{"formula": "Ag5Zn4Al", "sg": "R-3m, no. 166", "xc": "r2SCAN", "shear modulus [GPa]": 29, "Young's modulus [GPa]": 79}
{"formula": "SmPd5Ag4", "sg": "P-4m2, no. 115", "xc": "r2SCAN", "remark": "4f moments left out", "net moment [μB/atom]": 0.00}
{"formula": "AlReO4 (101) surface", "sg": "I-4m2, no. 119", "xc": "r2SCAN", "surface energy [J/m2]": 1.02}
{"formula": "BeGa2GeN4", "sg": "I-42m, no. 121", "xc": "r2SCAN+rVV10", "energy of formation [eV/atom]": -0.74}
{"formula": "InGeTe2", "sg": "P21/c", "xc": "r2SCAN+rVV10", "volume [Å³/atom]": 33.6}
{"formula": "CuZnSe2", "sg": "I-42d, no. 122", "xc": "r2SCAN", "least plasma energy over polarisations [eV]": 3.49, "ratio of the second-greatest to the greatest of the three principal plasma energies": 0.89, "share of sunlight that a flat surface absorbs [%]": 53, "transmittance of daylight through a film 10 nm thick [%]": 89, "plasmonic quality −ε1/ε2 at 633 nm": 0.00, "reflectance at 633 nm [%]": 12}
{"formula": "Zn4AlSbTe4", "sg": "R3m, no. 160", "xc": "an independent-particle absorption spectrum (r2SCAN, shifted to HSE06+D3's gap)", "calculated height of the onset of absorption above the band gap [eV]": 0.24}
{"formula": "Ba4ScO4 (231) surface", "sg": "I4/m, no. 87", "xc": "PBEsol", "remark": "perhaps lowered by a distortion", "surface energy [J/m2]": 0.40}
{"formula": "ZnSc7N8", "sg": "Fm-3m, no. 225", "xc": "r2SCAN", "bulk modulus [GPa]": 206}
{"formula": "FeCoPt", "sg": "I4mm, no. 107", "xc": "r2SCAN", "largest atomic moment [μB]": 3.16, "magnetisation [T]": 1.64, "size of the spin polarisation at Fermi level [%]": 58, "lead of parallel spins over the best other order [meV per magnetic atom]": 37}
{"formula": "BaBi3Ge3As5O24", "sg": "P3, no. 143", "xc": "HSE06", "energy of formation [eV/atom]": -1.51}
{"formula": "K6O", "sg": "P63/m, no. 176", "xc": "r2SCAN", "net moment [μB/atom]": 0.00}